DFT results

With SevenNet-0+D3(BJ) (machine-learned potential), we obtain for hexagonal MoCrS4 [P-6m2, No. 187] (+2.4% (0001) biaxial strain) an energy relative to the unstrained cell of 12.22 meV/atom and a mean in-plane stress, positive in tension of 4.625 GPa. With rigid-ion Morse (force field), we obtain for tetragonal Sr2ZrSnO6 [I4/m, No. 87] (ε_[001] = +1.6%, uniaxial) an energy relative to the unstrained cell of 2.985 meV/atom and a uniaxial stress, positive in tension of 4.237 GPa. Calculations on cubic PbLi2Sn [Fm-3m, No. 225] (sheared by +3% between the [110] and [001] axes) with DFT (PBE) yield an energy relative to the unstrained cell of 1.120 meV/atom and a shear stress of 0.683 GPa. Calculations on orthorhombic Li2PdO2 [Immm, No. 71] (+2% (100) biaxial strain) with RPBE yield an energy relative to the unstrained cell of 4.011 meV/atom and a mean in-plane stress, positive in tension of 2.788 GPa. Calculations on zinc blende aluminium arsenide [F-43m, No. 216] (ε_[111] = -2%, uniaxial) with GFN1-xTB (tight binding) yield an energy relative to the unstrained cell of 2.577 meV/atom and a uniaxial stress, positive in tension of -1.888 GPa. With DFT (PBEsol), we obtain for trigonal GaAlSb2 [P3m1, No. 156] (ε_[11-20] = +0.75%, uniaxial) an energy relative to the unstrained cell of 0.371 meV/atom and a uniaxial stress, positive in tension of 0.592 GPa. Calculations on orthorhombic VNbO4 [Cmmm, No. 65] (+1.2% (001) biaxial strain) with MACE-MPA-0 (machine-learned potential) yield an energy relative to the unstrained cell of 2.549 meV/atom and a mean in-plane stress, positive in tension of 2.906 GPa. Calculations on orthorhombic barium zinc fluoride [Cmc21, No. 36] (ε_[100] = +1%, uniaxial) with DFT (PBEsol) yield an energy relative to the unstrained cell of 0.338 meV/atom and a uniaxial stress, positive in tension of 0.761 GPa.